Compound & System & Functional & Remark & aa component of the electronic dielectric tensor & Electronic dielectric constant ε∞ along b & Optical-frequency dielectric constant for E ∥ c \\
\hline
anatase TiO2 with 1 W for Ti and 2 N for O in 8 formula units & lowest arrangement found, stress-free, space group Cm, the ideal anatase cell's axes a ≤ b & DFT-LDA & the same calculation in PBEsol on the r2SCAN+rVV10 structure missed its lab check & 7.11 & 7.76 & 6.69 \\
(La, Na) co-doped Ruddlesden-Popper Sr2TiO4 (2 La and 2 Na on Sr sites per 4 formula units) & lowest arrangement found, stress-free, space group Cmm2, the ideal Ruddlesden-Popper cell's axes a ≤ b & PBEsol on r²SCAN+rVV10 geometries & this method missed its lab check & 5.09 & 5.09 & 4.63 \\